DFT (LDA) predicts that polar orthorhombic HfO2 (space group 29) with cation-site Y at 6.25% and compensating O vacancies on 1.56% of the O sublattice (biaxially strained (-1%) (001) film, single Hf30Y2O63 SQS, coherent polarization reversal by exchange of the polar and nonpolar spacer layers) (remark: the same calculation in r2SCAN+rVV10 missed its lab check; real films switch at far lower fields) has an intrinsic coercive field from the path's steepest slope (forward) of 13.6 MV/cm and an intrinsic coercive field from the path's steepest slope (backward) of 10.3 MV/cm.

DFT (LDA) gives polar orthorhombic Hf0.5Zr0.5O2 (space group 29) with cation-site Lu at 6.25% and compensating O vacancies on 1.56% of the O sublattice (-2% biaxially strained (111) film, disorder represented by a single Hf15Zr15Lu2O63 SQS, concerted polarization flip via Pbcm as the oxygens pass between cations from one side of their plane to the other) (remark: the same calculation in r2SCAN+rVV10 missed its lab check; real films switch at far lower fields) an intrinsic coercive field from the path's steepest slope (forward) of 17.6 MV/cm and an intrinsic coercive field from the path's steepest slope (backward) of 17.7 MV/cm.

r2SCAN+rVV10 gives polar orthorhombic (Pca21) ZrO2 ((101) film at -3% biaxial strain, uniform polarization reversal with the polar and spacer layers swapping roles) (remark: this method missed its lab check; real films switch at far lower fields) an intrinsic coercive field from the path's steepest slope (forward) of 7.9 MV/cm and an intrinsic coercive field from the path's steepest slope (backward) of 8.0 MV/cm.